{"compound": "a free-standing (100) film of 6 cation layers cut from non-polar orthorhombic (Pbcn) ZrO2", "system": "indexed on a 5.0 × 5.6 × 5.2 Å cell, with 1 H2O taken up on each face per 29 Å² cell", "method": "r2SCAN+rVV10", "remark": "not checked against measurements; the Pbcn crystal isn't quite a minimum; sensitive to the arrangement of H; the k-mesh can miss a band edge", "electron affinity from the bulk CBM, averaged over both surfaces [eV]": 2.17}
{"compound": "FSG dielectric (SiOF) with [F] = 7 at.% (Si36F8O68)", "system": "reaction Si-O + H2O → Si-OH + H-O of one molecule with one Si-O bond, at one 1.62 Å bond picked for a low transition state, with the attacked Si bonded to 1 F and 3 O, and the leaving O to 2 Si at an angle of 135° to the bond", "method": "r2SCAN+rVV10", "remark": "barely checked against measurements; the glass is a bond-switching model; probably about 0.2 eV too low, to judge by coupled cluster on molecules", "energy of the transition state with respect to the separated reactants (free molecule and glass) [eV]": 0.59, "activation energy relative to the molecule's lowest-energy state next to the bond [eV]": 1.01}
{"compound": "O-covered Cu(111) at a coverage of 27.3 O atoms/nm², starting from the clean surface", "system": "0.66 nm² cell", "method": "r2SCAN+rVV10", "remark": "a rebuilt layer, which a real surface needn't reach", "mean Bader charge before the modification, lifted surface Cu bonded to 2 O of the added atoms [e]": -0.01, "mean q_Bader(Cu) after modification, lifted surface Cu bonded to 2 added O atoms [e]": 0.64, "bond length d_avg before modification (unbroken backbonds to Cu neighbors, lifted surface Cu coordinated to 2 added O) [Å]": 2.514, "post-modification mean bond distance of intact back bonds to Cu for lifted surface Cu coordinated by 2 added O [Å]": 2.787}
{"compound": "CH3O(ads) → HCHO(ads) + H(ads) on the Ir(111) surface", "method": "optB88-vdW//rev-vdW-DF2", "remark": "not checked against measurements", "Δ_rE for separately adsorbed species [eV]": -0.31}
{"compound": "amorphous In-Ga-Zn oxide (In:Ga:Zn = 1:1:4)", "system": "Zn atom (bonded to 4 O at 1.94 to 2.07 Å), defect-free, quenched sample 1", "method": "LAK on r2SCAN geometries", "remark": "such values missed their lab check; a learned potential made the glass", "nuclear quadrupole coupling constant C_Q of ⁶⁷Zn [MHz]": -21.4}
{"compound": "(2×1)-reconstructed Si(100) surface with each dimer atom capped by one H", "system": "Cl atom (in Cl2HMoO; bonded to Mo; one of 2 alike) of reacted MoO2Cl2 (split into Cl2HMoO (with H from the slab, on Si) and O (on Si)), coverage 0.85 per nm²", "method": "r2SCAN on r2SCAN+rVV10 geometries", "remark": "other products may be lower; less sure, as electrons probably drifted into a level that the hole pulls down", "Bader charge on core-ionised Cl, counting the hole's positive charge [e]": 0.10, "gain in QTAIM electron population of the adsorbate due to the core hole (exaggerates the charge transfer)": 0.40}
{"compound": "a-Al2O3 with a surface OH coverage of 7.2 per nm²", "system": "reaction CH3S* + H* → MeSH at a full inhibitor layer of methanethiol (bound by MeSH + OH* → CH3S* + H2O; 4.5 per nm²), 1.11 nm² cell", "method": "r2SCAN+rVV10", "remark": "this method missed its lab check on layers' densities and losses; one patch of a glass that a learned potential made; the slab has a lower form", "E_rxn, adsorbed final state [eV]": 0.78, "reaction energy with products at infinite separation [eV]": 1.87, "by-product desorption energy [eV]": 1.09}
{"compound": "surface-hydroxylated m-HfO2(-111) (2.3 OH_t and 2.3 OH_br per nm²)", "system": "C atom (bonded to 2 H and 2 C) of intact adsorbed EtCOOH, coverage 0.76 per nm²", "method": "HSE06 ΔSCF on r2SCAN+rVV10 geometries", "remark": "not checked against measurements; at best metastable, as a reacted form is lower", "core-level C 1s binding-energy shift (relative to C bonded to 2 H and 2 C in gaseous EtCOOH) [eV]": -0.61}
{"compound": "one H substituting for O in amorphous In-Ga-Zn oxide (In:Ga:Zn = 2:1:2)", "system": "charge +1, with H bonded to Ga at 1.62 Å, Zn at 1.77 Å, and 2.79 Å from the nearest O", "method": "r²SCAN", "remark": "a learned potential made the glass; this method's wavenumbers just missed their lab check", "ω_max of H (harmonic) [1/cm]": 1751, "Bader atomic charge of H [e]": -0.43}
{"compound": "gaseous AlCl2(PMe3)", "system": "name: dichloro(trimethylphosphine)aluminium", "method": "ωB97M-V//ωB97X-D3(BJ)", "remark": "not checked against measurements", "adiabatic electron affinity [eV]": 1.47}
{"compound": "perovskite-phase BaTiO3 with 2 yttrium substituted for titanium and 1 oxygen vacancy for every 8 formula units", "system": "lowest arrangement found, stress-free, space group P1, pseudocubic axes a ≤ b ≤ c", "method": "r2SCAN+rVV10", "remark": "not checked against measurements; includes local shifts around the defects", "mean polar displacement Δ_Ti along a [Å]": 0.124, "mean Ti polar displacement along the b axis [Å]": 0.124, "mean Ti polar displacement ⟨u_c⟩ [Å]": 0.058, "polarization estimated from nominal ionic charges [μC/cm2]": 18.1}
{"compound": "Si dangling bond (backed by one Ge, one O and one Si) with Sb in place of the Si near the interface of HfO2/SiO2 on Si0.75Ge0.25(001) strained to Si", "system": "0.6 Å into the Si0.75Ge0.25 from interface 1, the upper (001) face of Si0.75Ge0.25 against SiO2", "method": "HSE06", "remark": "one site in one model; shallow levels aren't counted", "stable charge state across the Si0.75Ge0.25 band gap [e]": 0.00}
{"compound": "Ru(0001) (clean surface)", "system": "C atom (in C2H5Ga; bonded to 3 H and C) of reacted GaEt3 (split into C2H5Ga (on Ru) and 2 × C2H5 (on Ru)), coverage 0.99 per nm²", "method": "PBEsol ΔSCF on r2SCAN+rVV10 geometries", "remark": "not checked against measurements; other products may be lower; the hole is probably overscreened in this small cell; a charge-transfer final state, so the main line may lie higher", "C 1s binding energy shift relative to C bonded to 3 H and C in gas-phase triethylgallium, after adding the work function of the adsorbate-free surface [eV]": -0.48}
{"compound": "gaseous MoCl(NH2)4", "method": "PBE0-D3(BJ)", "Mo-Cl bond length (central atom to ligand) [Å]": 2.374, "shortest Mo–N bond distance between the central atom and a ligand [Å]": 1.903, "longest Mo–N distance from central atom to ligand [Å]": 1.946, "intrinsic atomic orbital (IAO) charge of the central Mo atom [e]": 1.51, "QTAIM charge on the central Mo [e]": 2.32}
{"compound": "gas-phase dissociative electron attachment e⁻ + HfCp2Br → HfCpBr + Cp⁻", "method": "PBE0-D3(BJ)//ωB97X-D3(BJ)", "remark": "not checked against measurements; a ground state's spin is unsure", "thermochemical threshold at 0 K [eV]": 2.85}
{"compound": "monoclinic HfO2(010) between Pt(111) electrodes", "system": "Hf atom (bonded to 6 O at 1.99 to 2.28 Å; 3.2 Å into the monoclinic HfO2(010) from the electrode's outer plane) in a stack", "method": "PBEsol ΔSCF on r2SCAN geometries", "remark": "atoms' shifts narrowly missed their lab check; one small model of the interface; the shift's zero is unsure by a few tenths of an eV; the frozen core made Hf's shifts 21% too large in test molecules", "ΔBE(Hf 4f) vs. the mean in monoclinic HfO2(010) at 3–5.5 Å from the metal [eV]": -0.75, "Hf 4f initial-state shift with respect to the average binding energy in monoclinic HfO2(010) at 3–5.5 Å from the metal [eV]": -0.65, "screening part of the Hf 4f CLS vs. the mean line in m-HfO2(010) at 3–5.5 Å from the metal [eV]": -0.10}
{"compound": "amorphous WO3 with 4.1 OH per nm² (a model of tungsten's native oxide)", "system": "reaction Ru(tmm)(CO)3 → C7H5O3Ru* + H* (by C-H scission; Ru(tmm)(CO)3 = tricarbonyl(trimethylenemethane)ruthenium), 1.46 nm² cell, gas at 10 Pa", "method": "transition-state theory on r2SCAN+rVV10", "remark": "this method missed its lab check on sticking probabilities; one patch of a glass that a learned potential made; the product can fall back, so it assumes a further step that takes 1 s; with estimated vibrations", "base-10 logarithm of the per-site net rate in s⁻¹ at 150 °C, assuming no competing reactions": -24.0, "base-10 logarithm of the per-site net rate in s⁻¹ at 250 °C, assuming no competing reactions": -22.1, "base-10 logarithm of the per-site net rate in s⁻¹ at 350 °C, assuming no competing reactions": -20.8, "base-10 logarithm of the per-site net rate in s⁻¹ at 450 °C, assuming no competing reactions": -19.8}
{"compound": "otherwise H-saturated Ge(001)(2×1)", "system": "reaction SnH4(g) → SnH3* + H* (dissociative adsorption) at the two atoms of one dimer (bare Ge and bare Ge), 2.56 nm² cell", "method": "transition-state theory on HSE06-D3(BJ)//r2SCAN+rVV10", "remark": "r2SCAN+rVV10 missed its lab check on barriers", "log10 k (s⁻¹) for barrier crossing from the adsorbed state, 300 °C": 10.1, "log10 k (s⁻¹) for barrier crossing from the adsorbed state, 400 °C": 10.4, "log10 k (s⁻¹) for barrier crossing from the adsorbed state, 500 °C": 10.7}
{"compound": "eta-TiNi3", "space_group": "#194", "system": "r2SCAN structure", "method": "HSE06 + Boltzmann transport with a constant mean free path", "remark": "not checked against measurements", "transverse Lorentz-force magnetoresistance Δρ/ρ (mean over three axes, B × MFP = 100 T nm) [%]": 0.64, "transverse Lorentz-force magnetoresistance Δρ/ρ (mean over three axes, B × MFP = 1000 T nm) [%]": 35, "longitudinal Lorentz-force magnetoresistance Δρ/ρ_0 (three-axis mean, B × mean free path = 100 T nm) [%]": 0.086, "longitudinal Lorentz-force magnetoresistance Δρ/ρ_0 (three-axis mean, B × mean free path = 1000 T nm) [%]": 2.4}
{"compound": "gaseous VO(OMe)2", "system": "name: dimethoxooxovanadium", "method": "binary-encounter-Bethe (BEB) theory on Hartree-Fock orbitals with an ωB97M-V threshold", "remark": "not checked against measurements; its ionization threshold is unsure; Hartree-Fock's electronic state may differ from DFT's", "total electron-impact ionization cross section at 10 eV [Å²]": 0.173, "total electron-impact ionization cross section at 12 eV [Å²]": 0.425, "total electron-impact ionization cross section at 15 eV [Å²]": 1.30, "total electron-impact ionization cross section at 20 eV [Å²]": 3.64, "total electron-impact ionization cross section at 30 eV [Å²]": 7.67, "total electron-impact ionization cross section at 50 eV [Å²]": 11.5}
{"compound": "rutile TiO2 with 1 Ti replaced by Si in a supercell of 8 formula units", "system": "(101) film clamped to the lattice of MoO2, space group P1, the ideal rutile cell's axes", "method": "PBEsol on r2SCAN+rVV10 geometries", "remark": "not checked against measurements", "⟨Z*_aa⟩ of Ti [e]": 4.88, "mean Born effective charge Z*_bb of Ti [e]": 5.11, "mean titanium Born dynamical charge along c [e]": 7.08, "⟨Z*_aa⟩ of Si [e]": 4.04, "mean Born effective charge Z*_bb of Si [e]": 4.35, "mean silicon Born dynamical charge along c [e]": 5.56}
{"compound": "reaction Mo((CH3)3CN)2* → Mo(CH3C(CH2)(CH3)N)((CH3)3CN)* + H* on Mo(321)", "method": "RPBE//rev-vdW-DF2", "forward barrier E_a,fwd, referenced to the adsorbed reactant [eV]": 0.50}
{"compound": "NiAl (nickel monoaluminide)", "space_group": "#221", "system": "Si substituting for Al at the (110) antiphase boundary, with a shift of 1/2[1-11], after sliding sideways from the ideal structure", "method": "r²SCAN", "remark": "not checked against measurements", "segregation energy at the site closest to the fault plane (negative = bound) [eV]": -0.187}
{"compound": "Si-O bond breaking by HF(aq) in SiO2 modeled as a Si(OH)3-OSiH3 cluster", "system": "4 further explicit waters, etchant at 1 mol/L, associative path", "method": "ωB97M-V/SMD//B3LYP-D4", "remark": "this method missed its lab check", "Gibbs free energy of activation ΔG‡ at 25 °C for the greatest climb from the reactants or any previously reached minimum [kJ mol⁻¹]": 58.1, "decadic logarithm of the Eyring–Polanyi rate per bond in s⁻¹ at 25 °C with etchant at 1 mol dm⁻³": 2.6, "Eyring log(k_2/M⁻¹ s⁻¹) per bond at 25 °C and infinite dilution": 2.6}